Computed values

| Crystal | Space group | Theory | Result |
|---|---|---|---|
| Fe2O5Sr3 | Cmmm | r2SCAN+U shifted to the HSE06 gap | refractive index n along [100] at λ = 589 nm 2.13; b-axis refractive index at 589 nm 2.11; index of refraction for c-polarized light (589 nm) 2.49 |
| S2Sb2Se | Pnma | r2SCAN+rVV10 shifted to the HSE06 gap | refractive index n along [100] at λ = 589 nm 3.90; b-axis refractive index at 589 nm 3.46; index of refraction for c-polarized light (589 nm) 4.03 |
| BiGa2S4 | P4/nnc | r2SCAN shifted to the HSE06 gap with spin–orbit coupling | no(589 nm) 2.94; index of refraction for c-polarized light (589 nm) 2.95 |
| K2MnSe6Zr2 | C2/m | r2SCAN+rVV10 shifted to the HSE06 gap | RI (λ = 589 nm, ⊥ ab plane) 2.55; n (λ = 589 nm, E at 22° to a) 3.51; refractive index at 589 nm in a direction 22° from the b axis 3.80 |
| Br8CeRbSn2 | P-1 | r2SCAN+U shifted to the HSE06 gap | n (λ = 589 nm, E at 40° to a) 1.84; refractive index at 589 nm at 27° to the c axis 1.90; refractive index at 589 nm in a direction 48° from the b axis 1.92 |
| Na2PtIr2S6 | C2/m | r2SCAN shifted to the HSE06 gap | refractive index at 589 nm for light polarized nearly perpendicular to the ab plane 3.08; b-axis refractive index at 589 nm 4.09; n (λ = 589 nm, E at 5° to a) 4.17 |
| Ag2F6MgPd | C2/m | r2SCAN shifted to the HSE06 gap | b-axis refractive index at 589 nm 1.78; n (λ = 589 nm, E at 26° to a) 1.79; refractive index at 589 nm at 42° to the c axis 1.87 |
| TiSnO4 | I41md | r2SCAN shifted to the HSE06 gap | no(589 nm) 2.20; index of refraction for c-polarized light (589 nm) 2.35 |
| B2BaO7Sb2 | R32 | r2SCAN shifted to the HSE06 gap | no(589 nm) 2.13; index of refraction for c-polarized light (589 nm) 1.91 |
| Cl4LiPbRb | P2_1/m | r2SCAN shifted to the HSE06 gap with spin–orbit coupling | b-axis refractive index at 589 nm 1.86; n (λ = 589 nm, E at 30° to a) 1.91; refractive index at 589 nm at 11° to the c axis 1.95 |
| CuEuLuTe3 | Cmcm | r2SCAN+rVV10 shifted to the HSE06 gap | refractive index n along [100] at λ = 589 nm 3.09; b-axis refractive index at 589 nm 3.10; index of refraction for c-polarized light (589 nm) 3.15 |
| B7Li5O14Rb2 | Ama2 | r2SCAN shifted to the HSE06 gap | refractive index n along [100] at λ = 589 nm 1.56; b-axis refractive index at 589 nm 1.58; index of refraction for c-polarized light (589 nm) 1.57 |
| IrO6RbTe | P312 | r2SCAN shifted to the HSE06 gap | no(589 nm) 1.51; index of refraction for c-polarized light (589 nm) 1.99 |
| BaCoO5Pu | C2/c | r2SCAN+U shifted to the HSE06 gap | b-axis refractive index at 589 nm 2.43; refractive index n for 589 nm light polarised nearly normal to the b–c plane 2.46; refractive index at 589 nm at 4° to the c axis 2.78 |
| O6RbSbSe | P312 | r2SCAN shifted to the HSE06 gap | no(589 nm) 1.79; index of refraction for c-polarized light (589 nm) 1.71 |
| F8LaLi2Pu | I-4 | r2SCAN shifted to the HSE06 gap | no(589 nm) 1.51; index of refraction for c-polarized light (589 nm) 1.54 |